DFT results

Formula & Symmetry & System & Method & Remark & Result \\
\hline
Y$_{2}$Sc$_{2}$AlN$_{5}$ & R3m & point defect C$_{\mathrm{N}}$ (next to 3 Al and 3 Y), 20% C-doped & r2SCAN meta-GGA & - & calculated HOMO-LUMO gap 0.000 eV \\
ordered Ga$_{0.25}$Al$_{0.75}$P$_{0.5}$As$_{0.5}$ & P1 & point defect Ti$_{\mathrm{Al}}$ (next to 1 As and 3 P), substituted fraction x = 1/12 & PBEsol0 & - & calculated HOMO-LUMO gap 2.362 eV; total spin moment m$_{s}$ of the cell 1 μ_B; maximum site-projected spin moment 0.847 μ_B \\
Al$_{3}$NPAs & P3m1 & point defect Si$_{\mathrm{P}}$, substituted fraction x = 1/4 & LAK & - & calculated HOMO-LUMO gap 0.000 eV \\
ordered In$_{0.25}$Ga$_{0.75}$N & P3m1 & point defect O$_{\mathrm{N}}$ (site 1 of 4), 25% O-doped & DFT (PBEsol) & - & calculated HOMO-LUMO gap 0.000 eV \\
Si5C3 & P-43m & - & r2SCAN meta-GGA & - & calculated HOMO-LUMO gap 0.000 eV \\
ordered In$_{0.4}$Al$_{0.6}$P & Cm & point defect In$_{\mathrm{Al}}^{0}$ (site 1 of 2), supercell of 30 atoms & DFT (PBEsol) & - & calculated HOMO-LUMO gap 1.465 eV \\
ordered W$_{0.5}$Mo$_{0.5}$S$_{1.5}$Se$_{0.5}$ & P3m1 & point defect Bi$_{\mathrm{Mo}}$, 11.1% Bi-doped & r2SCAN+D3(BJ)-ATM & - & calculated HOMO-LUMO gap 0.000 eV \\
SrSi2 & P4332 & neutral H interstitial, 24-atom cell & r2SCAN meta-GGA & - & calculated HOMO-LUMO gap 0.000 eV \\
ordered Mg$_{0.125}$Zn$_{0.875}$O & Amm2 & point defect N$_{\mathrm{O}}$ (site 3 of 5), 12.5% N-doped & DFT-LDA & - & calculated HOMO-LUMO gap 0.000 eV \\
Te-I & - & point defect Vac$_{\mathrm{Te}}^{0}$, biaxially strained by +1% in the (0001) plane, cell of 27 atoms & DFT-LDA & - & calculated HOMO-LUMO gap 0.000 eV \\
In8P3As2Sb3 & Pm & Pb substituting for In (next to 2 As, 1 P and 1 Sb), 6.25% Pb & r2SCAN meta-GGA & - & calculated HOMO-LUMO gap 0.000 eV \\
alpha-Si3N4 & P31c & C substituting for N (site 4 of 4), 1 in 16 & PBE0@PBE & - & calculated HOMO-LUMO gap 3.288 eV; total spin moment m$_{s}$ of the cell 1 μ_B; maximum site-projected spin moment 0.231 μ_B \\
Hf4Se7Te & Pm & Bi substituting for Se (site 1 of 7), 7.14% Bi & PBE+D3(BJ) & doubtful: the moment doesn't fit the electron count, so bands are partly filled on this k-mesh & calculated HOMO-LUMO gap 0.000 eV \\
ordered Sn$_{0.2}$Si$_{0.3}$Ge$_{0.5}$ & R3m & point defect Ga$_{\mathrm{Sn}}$ (site 2 of 2), 16.7% Ga-doped & DFT (PBEsol) & - & calculated HOMO-LUMO gap 0.000 eV \\
TeSe & P2 & point defect Cu$_{\mathrm{i}}^{0}$, supercell of 24 atoms & r2SCAN+D4 & - & calculated HOMO-LUMO gap 0.000 eV \\
ordered WS$_{1.5}$Se$_{0.5}$ & R3m & point defect Vac$_{\mathrm{W}}^{0}$ (next to 3 S and 3 Se), supercell of 24 atoms & r2SCAN+D3(BJ) & doubtful: the moment doesn't fit the electron count, so bands are partly filled on this k-mesh & calculated HOMO-LUMO gap 0.000 eV \\
Al4PAs2Sb & Pm & neutral As vacancy (site 2 of 2), 32-atom cell & PBEsol+D3 & - & calculated HOMO-LUMO gap 0.000 eV \\
ordered In$_{0.75}$Ga$_{0.25}$N & P3m1 & - & PBE+D3 & - & calculated HOMO-LUMO gap 0.070 eV \\
ordered Hg$_{0.5}$Zn$_{0.5}$S$_{0.5}$Se$_{0.5}$ & R3m & point defect Vac$_{\mathrm{Hg}}^{0}$, supercell of 28 atoms & DFT (PBEsol) & - & calculated HOMO-LUMO gap 0.000 eV \\
ordered Cd$_{0.25}$Zn$_{0.75}$S & P3m1 & point defect Bi$_{\mathrm{S}}$ (site 4 of 8), 12.5% Bi-doped & DFT (PBE) & - & calculated HOMO-LUMO gap 0.000 eV \\
ordered Sn$_{0.4}$Si$_{0.6}$C & R3m & point defect C$_{\mathrm{Si}}^{0}$ (site 2 of 3), supercell of 30 atoms & DFT (PBEsol) & - & calculated HOMO-LUMO gap 0.674 eV \\
Pb3S2Se & I4/mmm & P substituting for S, 1 in 10 & DFT (PBEsol) & - & calculated HOMO-LUMO gap 0.000 eV \\
ScSb$_{3}$Se$_{4}$Te$_{2}$ & Cm & - & PBE+D3(BJ) & - & calculated HOMO-LUMO gap 0.174 eV \\
Al$_{3}$AsSb$_{2}$ & P3m1 & point defect Al$_{\mathrm{i}}^{0}$, supercell of 36 atoms & DFT (PBE) & - & calculated HOMO-LUMO gap 0.000 eV \\
SnSSe & Cm & point defect Bi$_{\mathrm{Sn}}$ (next to 3 S and 3 Se), 25% Bi-doped & revPBE+D3(BJ) & - & calculated HOMO-LUMO gap 0.000 eV \\
Sr2CrO4Cl & Pbcm & neutral O vacancy (site 2 of 2), 32-atom cell & HSE06 hybrid DFT & - & calculated HOMO-LUMO gap 1.615 eV; total spin moment m$_{s}$ of the cell 6 μ_B; maximum site-projected spin moment 1.988 μ_B \\
Si3Ge5 & P-43m & Al substituting for Si, 1 in 12 & DFT (PBE) & - & calculated HOMO-LUMO gap 0.000 eV \\
ordered Ga$_{1.5}$Al$_{0.5}$NP & P3m1 & point defect Mg$_{\mathrm{Al}}$, substituted fraction x = 1/4 & DFT (PBE) & - & calculated HOMO-LUMO gap 0.000 eV \\
ordered In$_{0.6}$Ga$_{0.4}$P$_{0.2}$As$_{0.8}$ & Cm & point defect Vac$_{\mathrm{In}}^{0}$ (next to 3 As and 1 P), supercell of 30 atoms & DFT-LDA & doubtful: the moment doesn't fit the electron count, so bands are partly filled on this k-mesh & calculated HOMO-LUMO gap 0.000 eV \\
In$_{2}$AlN$_{3}$ & P3m1 & point defect Ge$_{\mathrm{N}}$ (next to 4 In), 16.7% Ge-doped & DFT (PBE) & - & calculated HOMO-LUMO gap 0.000 eV \\
GeC$_{7}$ & P$\bar{4}$3m & point defect H$_{\mathrm{i}}^{0}$, supercell of 64 atoms & HSE06@PBE & - & calculated HOMO-LUMO gap 1.636 eV; total spin moment m$_{s}$ of the cell 1 μ_B; maximum site-projected spin moment 0.233 μ_B \\
Ga$_{2}$S$_{2}$Te & I4$_{1}$md & point defect As$_{\mathrm{Te}}$, 25% As-doped & B3LYP & - & calculated HOMO-LUMO gap 1.742 eV; total spin moment m$_{s}$ of the cell 1 μ_B; maximum site-projected spin moment 0.399 μ_B \\